First-principles data

r²SCAN+rVV10 run on monoclinic KGdC2O6 in C2/c, gap: HSE06, wavelength: 589, thickness: 500 finished: calculated Kane energy of the transition across the least direct gap = 0.02 eV
r²SCAN+U run on monoclinic NiCu2SiO5 in C2/m, gap: HSE06, wavelength: 589, thickness: 500 finished: calculated Kane energy of the transition across the least direct gap = 0.02 eV
r²SCAN run on tetragonal ZrRb4Te4 in P42/nmc, gap: HSE06, wavelength: 589, thickness: 500 finished: calculated Kane energy of the transition across the least direct gap = 0.00 eV
r²SCAN run on CdInAlO4 in Cmcm, gap: HSE06, wavelength: 589, thickness: 500 finished: calculated Kane energy of the transition across the least direct gap = 0.00 eV
r²SCAN run on monoclinic In2Hg3Se6 in C2, gap: HSE06, wavelength: 589, thickness: 500 finished: calculated Kane energy of the transition across the least direct gap = 2.58 eV
r²SCAN run on monoclinic WSr3O6 in P21/c, gap: HSE06, wavelength: 589, thickness: 500 finished: calculated Kane energy of the transition across the least direct gap = 0.00 eV
r²SCAN run on triclinic Ti3Sc4O12 in P-1, gap: HSE06, wavelength: 589, thickness: 500 finished: calculated Kane energy of the transition across the least direct gap = 0.02 eV
r²SCAN+rVV10 run on orthorhombic LiRb2PO4 in Cmc21, gap: HSE06, wavelength: 589, thickness: 500 finished: calculated Kane energy of the transition across the least direct gap = 0.00 eV
r²SCAN run on orthorhombic PtGeS in Pca21, gap: HSE06, wavelength: 589, thickness: 500 finished: calculated Kane energy of the transition across the least direct gap = 0.77 eV
r²SCAN run on orthorhombic In2SrO4 in Pnma, gap: HSE06, wavelength: 589, thickness: 500 finished: calculated Kane energy of the transition across the least direct gap = 0.00 eV
r²SCAN+rVV10 run on orthorhombic SnK2P2 in Ibam, gap: HSE06, wavelength: 589, thickness: 500 finished: calculated Kane energy of the transition across the least direct gap = 0.05 eV
r²SCAN+U run on triclinic Mo3Zn2Ag2O12 in P1, gap: HSE06, wavelength: 589, thickness: 500 finished: calculated Kane energy of the transition across the least direct gap = 0.02 eV
r²SCAN+rVV10 run on rhombohedral ordered In1.5Al0.5O3 in R-3, gap: HSE06, wavelength: 589, thickness: 500 finished: calculated Kane energy of the transition across the least direct gap = 0.00 eV